Relaxed structures from a DFT study of P on Si's site near the interface of SiO2 on the polar faces of 4H-SiC

They can include metastable forms and reference structures, such as a clean host or a free molecule. Learned potentials proposed many of the starting structures, and made any amorphous part.

A periodic cell (C91H8O63PSi119, charge +2, net moment 1 μB), relaxed in r2SCAN:
282
Lattice="11.0972 0 0 -0.4268 11.089 0 -0.8096 0.6209 25.9901" pbc="T T T"
C 4.063 4.643 0.502
C 4.929 1.631 0.642
C 3.182 7.616 0.624
C 7.964 1.026 0.724
C 0.951 5.301 0.723
C 6.218 6.87 0.711
C 8.267 8.962 0.71
C 2.316 10.557 0.75
C 10.84 0.107 0.759
C 1.881 2.382 0.751
C 10.004 3.059 0.782
C 7.032 3.878 0.772
C 9.153 6.095 0.823
C 0.191 8.286 0.795
C 5.301 9.812 0.774
Si 3.625 2.894 1.23
Si 2.747 5.85 1.169
Si 6.591 2.159 1.343
Si 5.739 5.108 1.296
P 7.85 7.321 1.346
Si 4.874 8.093 1.333
Si 1.906 8.818 1.339
Si 7.02 10.318 1.267
Si 1.459 0.658 1.373
Si 0.601 3.575 1.38
Si 8.724 4.302 1.399
Si -0.219 6.596 1.442
Si 10.001 9.494 1.378
Si 4.028 11.043 1.355
Si 9.63 1.364 1.491
C 2.748 5.837 3.123
C 6.594 2.145 3.231
C 3.618 2.894 3.159
C 5.726 5.105 3.189
C 7.876 7.312 3.162
C 4.878 8.065 3.21
C 1.906 8.8 3.227
C 7.035 10.307 3.182
C 4.034 11.031 3.235
C 1.467 0.665 3.254
C 9.601 1.385 3.326
C 0.617 3.604 3.259
C 8.735 4.349 3.263
C -0.22 6.567 3.287
C 10.001 9.518 3.253
Si 5.306 3.376 3.841
Si 2.338 4.119 3.821
Si 7.432 5.571 3.844
Si 4.444 6.333 3.821
Si 6.579 8.579 3.824
Si 6.167 0.427 3.858
Si 3.183 1.174 3.853
Si 0.21 1.891 3.919
Si 8.296 2.622 3.892
Si 10.448 4.836 3.893
Si 1.501 7.069 3.852
Si 9.6 7.805 3.878
Si 3.604 9.306 3.862
Si 0.625 10.025 3.878
Si 8.728 10.751 3.896
C 5.312 3.376 5.741
C 2.34 4.12 5.736
C 7.442 5.599 5.732
C 4.452 6.337 5.724
C 1.491 7.069 5.746
C 6.596 8.556 5.719
C 6.17 0.412 5.751
C 3.183 1.167 5.756
C 0.2 1.893 5.795
C 8.296 2.629 5.773
C 10.442 4.845 5.771
C 9.577 7.802 5.756
C 3.608 9.299 5.755
C 0.622 10.025 5.77
C 8.725 10.754 5.777
Si 1.482 0.664 6.404
Si 9.58 1.395 6.391
Si 6.584 2.134 6.379
Si 3.61 2.886 6.386
Si 0.637 3.622 6.386
Si 8.728 4.358 6.37
Si 5.726 5.106 6.356
Si 2.76 5.838 6.382
Si -0.218 6.574 6.37
Si 7.865 7.324 6.361
Si 4.883 8.061 6.364
Si 1.908 8.794 6.389
Si 10.011 9.53 6.395
Si 7.016 10.275 6.39
Si 4.036 11.022 6.389
C 5.727 5.108 8.245
C 7.863 7.33 8.239
C 1.48 0.666 8.293
C 9.577 1.393 8.271
C 6.58 2.125 8.267
C 3.611 2.881 8.285
C 0.638 3.624 8.273
C 8.726 4.359 8.255
C 2.758 5.839 8.279
C -0.216 6.581 8.25
C 4.887 8.062 8.259
C 1.908 8.794 8.278
C 10.012 9.533 8.279
C 7.014 10.276 8.282
C 4.035 11.017 8.285
Si 6.99 3.856 8.838
Si 9.162 6.115 8.828
Si 7.872 0.912 8.919
Si 4.879 1.647 8.942
Si 1.91 2.395 8.929
Si 10.031 3.111 8.86
Si 4.029 4.604 8.915
Si 1.054 5.346 8.915
Si 6.161 6.832 8.884
Si 3.189 7.564 8.917
Si 0.2 8.301 8.903
Si 8.298 9.048 8.901
Si 5.308 9.781 8.921
Si 2.333 10.519 8.919
Si -0.66 11.262 8.912
C 6.984 3.848 10.709
C 9.16 6.118 10.695
C 7.879 0.916 10.831
C 1.909 2.402 10.835
C 10.037 3.104 10.759
C 4.032 4.603 10.823
C 1.053 5.339 10.825
C 6.164 6.829 10.783
C 3.194 7.564 10.823
C 0.195 8.292 10.794
C 8.298 9.047 10.796
C 5.31 9.78 10.826
C 2.329 10.519 10.807
C -0.664 11.27 10.804
C 4.879 1.645 10.872
Si 8.711 4.373 11.088
Si 1.477 0.667 11.421
Si 5.753 5.096 11.379
Si -0.245 6.562 11.405
Si 7.875 7.313 11.379
Si 1.9 8.795 11.429
Si 10.018 9.537 11.406
Si 7.018 10.273 11.448
Si 9.587 1.405 11.465
Si 6.602 2.147 11.457
Si 3.603 2.894 11.511
Si 0.621 3.618 11.468
Si 2.766 5.842 11.463
Si 4.898 8.06 11.469
Si 4.022 10.99 11.488
C 8.766 4.301 12.879
C 1.484 0.665 13.275
C 5.809 5.071 13.261
C -0.275 6.524 13.309
C 7.904 7.27 13.279
C 1.882 8.787 13.303
C 10.023 9.542 13.275
C 7.025 10.269 13.335
C 9.6 1.423 13.439
C 6.623 2.158 13.39
C 0.589 3.606 13.416
C 2.788 5.85 13.368
C 4.921 8.048 13.41
C 4.023 10.969 13.408
C 3.595 2.911 13.475
Si 7.583 5.479 13.729
Si 8.358 2.791 13.882
Si 10.272 4.784 13.851
Si 4.549 6.299 13.935
Si 1.434 7.069 13.916
Si 9.605 7.805 13.865
Si 0.625 10.035 13.905
Si 8.735 10.75 13.947
Si 6.167 0.407 13.982
Si 3.171 1.134 13.98
Si 0.242 1.854 14.014
Si 5.356 3.398 13.978
Si 6.655 8.526 13.978
Si 2.266 4.185 14.065
Si 3.558 9.208 14.051
C 8.765 4.348 15.044
H 1.261 7.137 15.361
O 9.53 7.924 15.492
O 0.675 10.205 15.548
O 6.058 0.422 15.593
O 2.966 1.016 15.608
O 5.551 3.628 15.598
O 4.806 6.151 15.555
O 6.992 8.548 15.603
O 8.739 10.502 15.575
O 0.44 1.651 15.669
O 1.986 4.475 15.671
O 3.331 8.925 15.661
H 8.595 4.517 16.117
Si 1.542 0.534 16.246
Si 8.488 8.995 16.154
Si 5.194 4.906 16.537
H 10.427 1.75 17.146
Si 2.402 5.118 17.117
O 2.453 6.734 17.102
Si 3.087 8.233 17.132
Si 6.231 0.731 17.161
O 7.461 1.769 17.304
O 3.884 4.543 17.403
O 6.285 5.28 17.658
O 8.762 8.952 17.716
O 4.895 1.436 17.762
O 4.553 8.166 17.794
O 1.234 11.498 17.843
O 6.098 10.386 17.869
O 10.016 1.504 17.986
O 2.096 9.097 18.075
O 1.506 4.562 18.341
Si 8.606 2.151 18.385
O 8.735 3.779 18.468
Si 5.591 9.051 18.648
O 8.969 6.474 18.687
Si 8.403 7.974 18.952
Si 1.487 10.315 18.956
O 6.79 8.047 19.055
Si 4.572 2.202 19.161
O 3.013 2.597 19.299
Si 5.903 5.027 19.261
O 5.513 3.47 19.406
Si 8.724 5.065 19.463
Si 1.893 3.689 19.671
H 4.849 5.918 19.736
O 0.07 10.009 19.657
O 8.138 1.481 19.785
O 4.866 9.543 19.99
O 7.255 5.215 20.13
O 0.547 2.97 20.217
O 2.515 10.657 20.182
O 4.983 1.153 20.313
O 9.061 8.57 20.288
O 9.821 4.845 20.621
Si 4.068 10.752 20.68
Si 10.091 9.693 20.818
O 2.429 4.657 20.889
Si 8.663 1.17 21.276
Si -0.508 3.586 21.296
O 9.239 10.983 21.299
O 9.525 2.468 21.743
O 1.029 6.702 21.767
O -0.235 9.046 22.094
O 7.357 0.923 22.23
Si 1.638 5.252 22.178
O 4.527 10.649 22.237
O 0.401 4.221 22.508
Si 0.181 7.652 22.764
Si 5.624 11.515 23.07
O 9.937 6.833 23.227
O 2.528 5.523 23.513
O 5.223 1.558 23.845
O 8.801 4.481 24.113
O 1.138 7.916 24.058
O 4.112 3.7 24.226
O 9.766 2.044 24.325
O 5.088 5.983 24.328
O 3.951 8.184 24.295
O 6.696 8.23 24.253
O 2.394 10.114 24.334
O 6.16 10.644 24.325
O -0.004 11.236 24.332
O 2.616 1.586 24.364
O 8.709 10.37 24.36
Si 9.566 5.894 24.475
Si 3.674 5.175 24.598
Si 4.072 2.201 24.742
Si 5.34 7.508 24.795
Si 2.441 8.559 24.76
Si 7.317 9.653 24.811
Si 1.499 11.318 24.892
Si 9.634 11.635 24.882
Si 8.787 3.13 25.039
O 7.442 2.137 25.325
O -0.119 5.678 25.289
O 8.52 6.779 25.387
H 0.992 3.014 25.645
H 6.255 4.487 25.667
H -0.638 8.859 25.689
H 4.457 10.444 25.672

A periodic cell (C91H8O63PSi119, charge +2, net moment 1 μB), relaxed in r2SCAN:
282
Lattice="11.0972 0 0 -0.4268 11.089 0 -0.8096 0.6209 25.9901" pbc="T T T"
C 4.064 4.645 0.496
C 4.928 1.633 0.636
C 3.183 7.618 0.617
C 7.965 1.028 0.716
C 1.882 2.384 0.743
C 0.952 5.303 0.715
C 6.219 6.872 0.703
C 8.268 8.963 0.703
C 2.316 10.558 0.743
C 10.841 0.108 0.751
C 10.005 3.06 0.774
C 7.033 3.88 0.763
C 9.154 6.097 0.816
C 0.192 8.288 0.787
C 5.301 9.814 0.767
Si 3.625 2.896 1.224
Si 2.748 5.853 1.161
Si 6.591 2.161 1.334
Si 5.74 5.11 1.288
P 7.851 7.323 1.339
Si 4.874 8.095 1.326
Si 1.907 8.82 1.331
Si 7.02 10.32 1.258
Si 4.028 11.044 1.349
Si 1.459 0.66 1.366
Si 0.602 3.577 1.372
Si 8.725 4.304 1.391
Si -0.217 6.598 1.435
Si 10.002 9.496 1.37
Si 9.631 1.366 1.483
C 2.749 5.84 3.115
C 1.468 0.667 3.247
C 6.595 2.147 3.222
C 3.619 2.896 3.152
C 5.728 5.107 3.182
C 7.877 7.313 3.155
C 4.879 8.068 3.203
C 1.907 8.802 3.22
C 10.003 9.519 3.245
C 7.036 10.309 3.173
C 4.035 11.033 3.229
C 9.602 1.386 3.318
C 0.619 3.606 3.251
C 8.736 4.35 3.254
C -0.218 6.569 3.28
Si 3.184 1.176 3.847
Si 5.307 3.378 3.833
Si 2.34 4.122 3.813
Si 7.433 5.573 3.836
Si 4.445 6.336 3.814
Si 1.503 7.071 3.845
Si 6.58 8.581 3.816
Si 6.168 0.428 3.85
Si 0.211 1.893 3.911
Si 8.297 2.624 3.883
Si 10.449 4.838 3.884
Si 9.6 7.807 3.87
Si 3.605 9.308 3.856
Si 0.625 10.027 3.872
Si 8.728 10.752 3.887
C 6.172 0.412 5.743
C 5.315 3.377 5.733
C 2.344 4.122 5.727
C 7.444 5.6 5.723
C 4.454 6.34 5.716
C 1.494 7.071 5.739
C 9.579 7.803 5.748
C 6.597 8.558 5.712
C 3.61 9.3 5.75
C 3.186 1.169 5.751
C 0.202 1.895 5.787
C 8.297 2.629 5.762
C 10.445 4.846 5.761
C 0.623 10.026 5.765
C 8.726 10.753 5.767
Si 1.484 0.666 6.398
Si 9.581 1.395 6.381
Si 6.587 2.134 6.372
Si 3.614 2.889 6.381
Si 0.641 3.625 6.377
Si 8.73 4.359 6.363
Si 5.729 5.108 6.351
Si 2.763 5.84 6.377
Si -0.214 6.575 6.363
Si 7.866 7.325 6.355
Si 4.886 8.062 6.36
Si 1.91 8.795 6.384
Si 10.012 9.531 6.389
Si 7.019 10.275 6.385
Si 4.039 11.023 6.384
C 8.73 4.359 8.241
C 5.729 5.112 8.235
C -0.212 6.583 8.24
C 7.864 7.332 8.229
C 1.481 0.67 8.288
C 9.578 1.391 8.256
C 6.582 2.125 8.255
C 3.615 2.885 8.281
C 0.645 3.628 8.258
C 2.762 5.842 8.275
C 4.89 8.064 8.256
C 1.909 8.797 8.274
C 10.012 9.534 8.274
C 7.016 10.277 8.278
C 4.037 11.02 8.281
Si 6.994 3.855 8.836
Si 9.166 6.114 8.825
Si 7.876 0.914 8.916
Si 4.885 1.649 8.941
Si 1.913 2.399 8.927
Si 10.04 3.106 8.853
Si 4.037 4.606 8.918
Si 1.057 5.346 8.912
Si 6.167 6.829 8.887
Si 3.193 7.565 8.916
Si 0.202 8.3 8.901
Si 8.3 9.044 8.903
Si 5.312 9.781 8.921
Si 2.336 10.521 8.917
Si -0.66 11.264 8.909
C 10.053 3.094 10.718
C 6.984 3.849 10.687
C 9.163 6.122 10.674
C 7.879 0.922 10.826
C 1.909 2.411 10.832
C 4.039 4.611 10.824
C 1.053 5.345 10.821
C 6.167 6.831 10.783
C 3.195 7.569 10.822
C 0.195 8.296 10.791
C 8.296 9.046 10.797
C 5.311 9.784 10.825
C 2.328 10.525 10.804
C -0.667 11.276 10.8
C 4.88 1.651 10.869
Si 8.723 4.364 11.111
Si 1.471 0.679 11.422
Si 5.768 5.097 11.4
Si -0.26 6.565 11.41
Si 7.878 7.304 11.399
Si 1.895 8.803 11.432
Si 10.011 9.546 11.41
Si 9.584 1.427 11.47
Si 6.604 2.167 11.463
Si 3.6 2.906 11.514
Si 0.603 3.627 11.473
Si 2.763 5.848 11.468
Si 4.9 8.064 11.476
Si 7.018 10.282 11.453
Si 4.02 11.001 11.492
C 8.751 4.328 12.834
C 1.48 0.676 13.274
C 5.823 5.077 13.276
C -0.282 6.532 13.309
C 7.906 7.266 13.291
C 1.881 8.795 13.302
C 10.02 9.556 13.275
C 7.023 10.277 13.337
C 9.588 1.449 13.44
C 6.623 2.174 13.392
C 0.57 3.624 13.418
C 2.788 5.858 13.369
C 4.924 8.052 13.413
C 4.022 10.977 13.408
C 3.587 2.92 13.471
Si 7.638 5.439 13.818
Si 8.355 2.878 13.904
Si 10.198 4.795 13.873
Si 4.557 6.299 13.944
Si 1.422 7.074 13.918
Si 9.597 7.816 13.87
Si 0.619 10.047 13.907
Si 6.168 0.428 13.987
Si 3.165 1.148 13.982
Si 0.229 1.874 14.017
Si 5.35 3.413 13.984
Si 6.663 8.527 13.985
Si 8.729 10.776 13.953
Si 2.247 4.198 14.067
Si 3.556 9.215 14.055
C 8.716 4.412 15.162
H 1.258 7.147 15.363
O 9.539 7.949 15.496
O 0.673 10.217 15.548
O 6.051 0.437 15.596
O 2.961 1.027 15.608
O 5.519 3.626 15.608
O 4.8 6.159 15.565
O 6.992 8.562 15.611
O 8.736 10.519 15.579
O 0.436 1.663 15.669
O 1.984 4.484 15.674
O 3.326 8.934 15.663
Si 1.536 0.548 16.248
H 8.693 4.455 16.247
Si 8.488 9.01 16.159
Si 5.187 4.911 16.546
H 10.408 1.764 17.14
Si 2.394 5.13 17.121
O 2.443 6.745 17.103
Si 3.081 8.242 17.134
Si 6.222 0.744 17.166
O 7.447 1.785 17.317
O 3.875 4.558 17.416
O 6.276 5.282 17.671
O 8.76 8.961 17.722
O 4.883 1.442 17.771
O 4.546 8.175 17.795
O 1.229 11.508 17.844
O 6.09 10.396 17.867
O 10.005 1.514 17.981
O 2.09 9.108 18.074
O 1.495 4.574 18.342
Si 8.596 2.154 18.397
O 8.725 3.776 18.518
Si 5.585 9.062 18.647
O 8.956 6.481 18.704
Si 8.395 7.983 18.957
Si 1.479 10.324 18.957
O 6.782 8.059 19.058
Si 4.558 2.212 19.168
O 2.995 2.6 19.297
Si 5.888 5.037 19.271
O 5.495 3.48 19.422
Si 8.707 5.077 19.489
Si 1.88 3.696 19.668
H 4.833 5.93 19.741
O 0.061 10.019 19.654
O 8.134 1.458 19.787
O 4.857 9.556 19.988
O 7.235 5.23 20.148
O 0.528 2.987 20.214
O 2.505 10.662 20.186
O 4.966 1.164 20.324
O 9.05 8.584 20.293
O 9.806 4.869 20.65
Si 4.058 10.76 20.682
Si 10.088 9.701 20.82
O 2.424 4.657 20.89
Si 8.66 1.17 21.28
Si -0.521 3.6 21.301
O 9.246 10.992 21.317
O 9.51 2.479 21.74
O 1.028 6.703 21.765
O -0.231 9.05 22.09
O 7.355 0.923 22.233
Si 1.635 5.253 22.177
O 4.521 10.649 22.239
O 0.397 4.223 22.513
Si 0.182 7.655 22.758
Si 5.62 11.514 23.068
O 9.936 6.839 23.223
O 2.526 5.526 23.511
O 5.223 1.558 23.846
O 8.801 4.484 24.106
O 1.138 7.918 24.054
O 4.112 3.702 24.22
O 6.698 8.229 24.246
O 9.769 2.046 24.318
O 5.089 5.984 24.322
O 3.952 8.186 24.288
O 2.396 10.116 24.328
O 6.157 10.643 24.324
O -0.004 11.235 24.325
O 2.614 1.589 24.358
O 8.709 10.372 24.354
Si 9.566 5.897 24.468
Si 3.674 5.177 24.593
Si 4.07 2.203 24.737
Si 5.341 7.509 24.787
Si 2.442 8.56 24.753
Si 7.317 9.653 24.804
Si 1.499 11.319 24.884
Si 9.634 11.636 24.874
Si 8.789 3.132 25.031
O 7.443 2.138 25.317
O -0.119 5.68 25.282
O 8.52 6.78 25.381
H 0.994 3.016 25.638
H 6.256 4.489 25.659
H -0.636 8.861 25.682
H 4.455 10.445 25.665

A periodic cell (C91H8O63PSi119, charge +1), relaxed in HSE06:
282
Lattice="11.0972 0 0 -0.4268 11.089 0 -0.8096 0.6209 25.9901" pbc="T T T"
C 4.062 4.645 0.513
C 3.18 7.619 0.637
C 7.97 1.035 0.734
C 4.934 1.632 0.656
C 0.949 5.304 0.733
C 6.219 6.873 0.727
C 8.264 8.966 0.724
C 10.842 0.112 0.778
C 1.884 2.384 0.767
C 10.007 3.063 0.802
C 7.033 3.882 0.785
C 9.152 6.102 0.829
C 0.191 8.29 0.81
C 5.304 9.816 0.786
C 2.318 10.561 0.767
Si 3.628 2.896 1.246
Si 2.745 5.852 1.186
Si 5.739 5.111 1.31
Si 4.874 8.097 1.348
Si 7.022 10.326 1.285
Si 1.461 0.662 1.394
Si 6.594 2.163 1.362
Si 0.605 3.579 1.4
Si 8.725 4.309 1.415
P 7.852 7.325 1.357
Si 1.906 8.821 1.357
Si 10.001 9.498 1.395
Si 4.031 11.046 1.372
Si 9.631 1.369 1.512
Si -0.219 6.599 1.459
C 2.75 5.84 3.129
C 6.596 2.148 3.241
C 3.621 2.897 3.167
C 5.727 5.108 3.197
C 7.877 7.315 3.166
C 4.878 8.069 3.218
C 1.908 8.803 3.238
C 7.037 10.311 3.19
C 4.036 11.034 3.245
C 1.47 0.667 3.267
C 9.603 1.387 3.339
C 0.62 3.607 3.27
C 8.737 4.353 3.272
C -0.218 6.57 3.298
C 10.002 9.52 3.262
Si 2.343 4.122 3.832
Si 4.445 6.337 3.832
Si 6.581 8.582 3.833
Si 6.169 0.429 3.871
Si 3.186 1.177 3.866
Si 0.213 1.893 3.932
Si 8.298 2.626 3.903
Si 5.308 3.379 3.853
Si 10.45 4.839 3.904
Si 7.433 5.575 3.853
Si 1.504 7.071 3.863
Si 9.6 7.807 3.888
Si 3.606 9.309 3.876
Si 0.626 10.027 3.891
Si 8.729 10.752 3.908
C 5.315 3.378 5.743
C 2.346 4.123 5.734
C 7.444 5.602 5.732
C 4.454 6.341 5.725
C 1.495 7.071 5.748
C 6.597 8.559 5.72
C 6.172 0.413 5.753
C 3.187 1.171 5.761
C 0.203 1.895 5.798
C 8.298 2.63 5.773
C 10.445 4.847 5.771
C 9.579 7.803 5.758
C 3.611 9.301 5.76
C 0.623 10.027 5.775
C 8.726 10.753 5.778
Si 1.484 0.667 6.411
Si 9.581 1.394 6.392
Si 6.587 2.135 6.384
Si 3.615 2.89 6.394
Si 0.644 3.626 6.388
Si 8.73 4.36 6.375
Si 5.729 5.11 6.362
Si 2.764 5.841 6.389
Si -0.214 6.575 6.374
Si 7.865 7.326 6.367
Si 4.886 8.063 6.372
Si 1.91 8.796 6.397
Si 10.012 9.531 6.402
Si 7.018 10.276 6.398
Si 4.039 11.024 6.397
C 8.732 4.358 8.244
C 5.73 5.112 8.237
C -0.21 6.583 8.241
C 7.863 7.332 8.232
C 1.482 0.669 8.291
C 9.578 1.389 8.256
C 6.582 2.124 8.258
C 3.616 2.885 8.284
C 0.648 3.628 8.257
C 2.762 5.841 8.277
C 4.891 8.064 8.259
C 1.91 8.796 8.278
C 10.013 9.533 8.277
C 7.016 10.277 8.281
C 4.037 11.02 8.285
Si 6.993 3.857 8.836
Si 9.165 6.115 8.825
Si 7.876 0.916 8.918
Si 4.884 1.651 8.945
Si 1.912 2.401 8.929
Si 10.042 3.105 8.85
Si 4.036 4.607 8.919
Si 1.055 5.346 8.913
Si 6.166 6.831 8.89
Si 3.192 7.565 8.918
Si 0.201 8.3 8.903
Si 8.299 9.045 8.905
Si 5.311 9.783 8.924
Si 2.335 10.522 8.92
Si -0.662 11.265 8.91
C 10.054 3.092 10.705
C 6.985 3.847 10.681
C 9.165 6.12 10.667
C 7.88 0.921 10.821
C 1.91 2.409 10.827
C 4.041 4.608 10.819
C 1.054 5.342 10.815
C 6.168 6.829 10.78
C 3.196 7.567 10.817
C 0.196 8.294 10.787
C 8.297 9.044 10.793
C 5.311 9.783 10.822
C 2.33 10.524 10.801
C -0.666 11.273 10.795
C 4.882 1.649 10.866
Si 8.734 4.353 11.091
Si 1.474 0.675 11.408
Si 5.774 5.092 11.388
Si -0.255 6.56 11.397
Si 7.884 7.298 11.387
Si 1.899 8.798 11.419
Si 10.016 9.541 11.395
Si 7.022 10.279 11.441
Si 9.589 1.425 11.454
Si 6.608 2.163 11.451
Si 3.603 2.901 11.502
Si 0.605 3.621 11.458
Si 2.767 5.842 11.453
Si 4.904 8.059 11.465
Si 4.024 10.997 11.482
C 8.741 4.336 12.812
C 1.478 0.676 13.261
C 5.82 5.08 13.264
C -0.283 6.529 13.292
C 7.903 7.267 13.277
C 1.88 8.794 13.289
C 10.018 9.556 13.259
C 7.021 10.279 13.325
C 9.584 1.451 13.424
C 6.623 2.176 13.378
C 0.565 3.624 13.405
C 2.786 5.857 13.353
C 4.922 8.053 13.402
C 4.021 10.978 13.401
C 3.584 2.921 13.458
Si 10.195 4.79 13.841
Si 7.64 5.434 13.788
Si 9.598 7.812 13.842
Si 8.358 2.88 13.871
Si 4.557 6.295 13.919
Si 1.423 7.069 13.892
Si 0.62 10.044 13.881
Si 8.731 10.773 13.926
Si 6.171 0.429 13.966
Si 3.162 1.146 13.96
Si 0.226 1.871 13.991
Si 5.351 3.413 13.958
Si 2.247 4.195 14.04
Si 6.667 8.524 13.958
Si 3.557 9.212 14.033
C 8.722 4.405 15.128
H 1.264 7.139 15.339
O 4.794 6.158 15.546
O 9.542 7.941 15.47
O 0.673 10.212 15.524
O 6.062 0.449 15.581
O 2.952 1.027 15.588
O 0.426 1.654 15.649
O 5.514 3.627 15.586
O 6.997 8.559 15.586
O 3.327 8.933 15.648
O 8.738 10.51 15.555
O 1.99 4.485 15.654
Si 8.492 9 16.121
Si 1.529 0.542 16.215
H 8.705 4.445 16.213
Si 5.183 4.91 16.515
Si 6.215 0.751 17.146
H 10.391 1.759 17.093
Si 2.398 5.133 17.09
O 2.443 6.747 17.086
Si 3.074 8.243 17.11
O 7.445 1.777 17.329
O 3.877 4.565 17.398
O 6.266 5.274 17.65
O 8.756 8.944 17.688
O 4.883 1.459 17.753
O 4.527 8.191 17.8
O 1.223 11.492 17.815
O 6.064 10.407 17.86
O 10.013 1.547 17.956
O 2.074 9.094 18.058
O 1.507 4.589 18.326
Si 8.602 2.159 18.387
O 8.711 3.779 18.516
Si 5.576 9.071 18.638
O 8.948 6.48 18.714
Si 8.389 7.987 18.931
Si 1.479 10.319 18.93
O 6.78 8.074 19.04
Si 4.549 2.219 19.147
Si 5.87 5.039 19.244
O 2.988 2.608 19.288
O 5.476 3.487 19.419
Si 8.687 5.075 19.487
Si 1.881 3.713 19.649
H 4.82 5.938 19.715
O 0.074 10.024 19.662
O 8.169 1.464 19.786
O 4.874 9.56 19.995
O 7.211 5.233 20.131
O 0.526 3.014 20.193
O 2.516 10.655 20.153
O 4.957 1.169 20.298
O 9.05 8.595 20.262
O 9.772 4.852 20.658
Si 4.061 10.766 20.665
Si 10.091 9.693 20.81
O 2.425 4.664 20.879
Si 8.676 1.164 21.279
Si -0.52 3.599 21.292
O 9.246 10.976 21.32
O 9.542 2.457 21.747
O 1.035 6.695 21.781
O -0.243 9.023 22.08
O 7.359 0.929 22.223
Si 1.644 5.243 22.176
O 4.52 10.677 22.224
O 0.404 4.218 22.497
Si 0.185 7.645 22.77
Si 5.625 11.524 23.061
O 9.948 6.827 23.251
O 2.533 5.499 23.514
O 5.231 1.56 23.855
O 8.803 4.484 24.144
O 1.147 7.921 24.057
O 4.127 3.701 24.248
O 9.76 2.047 24.348
O 5.079 5.992 24.343
O 3.949 8.192 24.315
O 6.691 8.235 24.281
O 6.163 10.644 24.309
O 2.627 1.586 24.383
O 2.385 10.117 24.354
O 8.709 10.378 24.39
O -0.003 11.253 24.355
Si 9.569 5.896 24.5
Si 3.674 5.173 24.611
Si 4.082 2.201 24.758
Si 5.334 7.514 24.817
Si 2.438 8.564 24.776
Si 7.312 9.663 24.827
Si 1.5 11.325 24.914
Si 9.634 11.642 24.907
Si 8.789 3.132 25.067
O -0.122 5.686 25.317
O 7.446 2.143 25.357
O 8.525 6.78 25.408
H 0.994 3.013 25.663
H 6.254 4.49 25.682
H -0.636 8.865 25.706
H 4.463 10.448 25.684
